Calculated properties

Calculations on the Nb_W-Vac_S complex in tungstenite (WS2) (space group P6_3/mmc) (2H polytype, at the measured lattice, charge -1, atom: Nb with 5 S at 2.42 to 2.44 Å and 2 W at 3.05 Å, part of the defect) with PBEsol ΔSCF on r²SCAN geometries (remark: such values missed their lab check, which had only other elements) yield a ΔEB(Nb 3d) relative to Nb_W (q = -1) of 0.04 eV.